Calculated properties

Calculations on Ir₂LaMg₄ (No. 136) with vdW-DF-C09 yield a density of states N(E) averaged over approximately E_F ± 0.4 eV of 0.407 states/eV per atom.
Calculations on a neutral Ir vacancy defect (next to 12 Ir) in Ir₇V (No. 225) (32-atom host supercell) with LDA yield a density of states N(E) averaged over approximately E_F ± 0.4 eV of 0.827 states/eV per atom.
With LDA, we obtain for neutral C in an interstitial position in AlGa₅Sn (No. 123) (28-atom host supercell) a density of states N(E) averaged over approximately E_F ± 0.4 eV of 0.428 states/eV per atom.
With r2SCAN+rVV10, we obtain for rock-salt CZr a density of states N(E) averaged over approximately E_F ± 0.4 eV of 0.136 states/eV per atom.
With LDA, we obtain for a neutral Y vacancy in La2YSc (Cm) (36-atom cell) a density of states N(E) averaged over approximately E_F ± 0.4 eV of 1.409 states/eV per atom.
Calculations on neutral antisite Zn on the Cu sublattice (site 3 of 4) in Cu₉Ga₂Zn (No. 123) (48-atom host supercell) with PBEsol yield a density of states N(E) averaged over approximately E_F ± 0.4 eV of 0.284 states/eV per atom.
With LDA, we obtain for WAl2 (Fmmm) a density of states N(E) averaged over approximately E_F ± 0.4 eV of 0.826 states/eV per atom.
Calculations on Zr6ZnN (P-1) with HISS yield a density of states N(E) averaged over approximately E_F ± 0.4 eV of 0.560 states/eV per atom.
Calculations on substitutional Sn on the Si site (4-fold site) in Pt₂ScSi₂ (No. 129) (site fraction 1/16) with r2SCAN yield a density of states N(E) averaged over approximately E_F ± 0.4 eV of 0.435 states/eV per atom.
With PBEsol, we obtain for neutral O in an interstitial position in Co₇Ge₂Si₂ (No. 156) (33-atom host supercell) a density of states N(E) averaged over approximately E_F ± 0.4 eV of 1.050 states/eV per atom, a spin polarization near the Fermi level of -23.58 %, a total magnetic moment per cell of 7.695 μ_B and a largest local magnetic moment (spin contribution) of 0.935 μ_B.
Calculations on substitutional Sb on the Si site (next to 3 Fe, 1 Si and 5 Ti) in FeSi₂Ti₂ (No. 12) (site fraction 1/12) with HISS (remark: doubtful: the average over energy may be far from the value at the Fermi level itself, and can even change the other way) yield a density of states N(E) averaged over approximately E_F ± 0.4 eV of 0.333 states/eV per atom.
With HSE06, we obtain for substitutional Y on the Zr site in ordered Zr₀.₅Ti₀.₅Te₂ (No. 10) (site fraction 1/4) a density of states N(E) averaged over approximately E_F ± 0.4 eV of 0.172 states/eV per atom.